Calculated properties

SrLaAgSTe2 (space group Cmcm), (010) surface, 21.6 Å film / WC / CBM depth below vacuum 2.54 eV
cubic CeCs2I6 (space group Fm-3m), (111) surface, 13.6 Å thick layer / r2SCAN meta-GGA / CBM depth below vacuum 5.05 eV